{"formula": "Pb2Hg2ZnS5", "sg": "I-4m2", "xc": "PBEsol", "heat of formation [eV atom⁻¹]": -0.3}
{"formula": "rhombohedral Ba2MgPd", "sg": "R3m", "xc": "M06-SX", "theoretical band gap [eV]": 0.0}
{"formula": "monoclinic BaSr7Ge16", "sg": "Pm", "case": "on the lattice of BaSr7Si16", "xc": "HSE06", "theoretical lowest direct band-gap energy E_dir [eV]": 0.810}
{"formula": "tetragonal Ag2HgSnTe4", "sg": "I-42m", "xc": "PET-OMat-S (machine-learned potential)", "lowest zone-center optical phonon frequency (negative if imaginary) [cm-1]": 25.56}